| Compound | Space group | System | Method | Remark | Result |
|---|---|---|---|---|---|
| CoFe (110) surface | Pm-3m | 7.7-Å-thick slab | PBEsol | doubtful: the cells may differ in a second way, such as a distortion that only some of them made, so their differences needn't come from the stated change | work function 4.96 eV |
| ordered Ge₂.₅Sn₀.₅N₄ | Pm | neutral N-site vacancy (V_N) (site 5 of 8), relative to the pure elements, supercell of 28 atoms | LDA | doubtful: it includes the strain energy of another functional's geometry | formation energy 1.58 eV |
| ordered Mg₀.₄Zn₀.₆O | R3m | - | PBEsol | - | lattice constant a 3.230 Å; lattice constant c 39.41 Å |
| GeSi2C2Sn | Cm | neutral C vacancy (next to 3 Si and 1 Sn), 36-atom cell, from the pure elements | r2SCAN | - | formation energy 1.71 eV |
| ordered Si₂.₅Ge₀.₅N₄ | Pm | - | HSE06@PBE | - | calculated widest gap near the Fermi level 5.637 eV; calculated gap between filled and empty levels 5.637 eV |
| PbMgSeTe (11-20) surface | R3m | 4.3-Å-thick slab | PBE | - | ionization energy 5.19 eV |
| ordered Zr₀.₅Ti₀.₅Si₂ | F222 | - | PBE | - | formation energy -0.53 eV/atom |
| TaW₂MoN₄ (11-20) surface | P3m1 | 5.7-Å-thick slab | PBE | - | work function 4.28 eV |
| vacancy-ordered double perovskite Rb2PdCl6 | Fm-3m | (111) surface, 17.1 Å film | PBEsol | - | electron affinity 5.39 eV |
| Li4Zn4AsP3 | P-43m | Sn substituting for As, 1 in 4 | r²SCAN+rVV10 | doubtful | substitution energy 2.38 eV |
| SnGeSeTe | R3m | - | LDA | - | volume 26.0 Å³/atom |
| Hf₃S₄Se₂ | C2/m | - | GLLB-SC | - | calculated band gap 1.41 eV |